Calculated properties

DFT-LDA gives Co-doped Σ5 (310)[001] symmetric tilt grain boundary in fcc Cu (substitutional solute on the Cu site, 4.95 atoms nm⁻²) a magnetic moment of the Co solute of 1.50 μB.
DFT-LDA predicts that Co at the symmetric tilt GB in hcp Ru with boundary plane (10-13) and tilt axis [1-210] (substitutional solute on the Ru site, 2.25 atoms nm⁻²) (remark: the functionals differ on the solute's moment) has a magnetic moment of the Co solute of 0.00 μB.
DFT-LDA predicts that Co on the Ni site at the Σ3 (112)[1-10] symmetric tilt grain boundary of CsCl-type NiAl (4.98 solutes per nm² of boundary) (remark: the solute's site lies off the boundary plane; the functionals differ on the solute's moment) has a magnetic moment of the Co solute of 0.00 μB.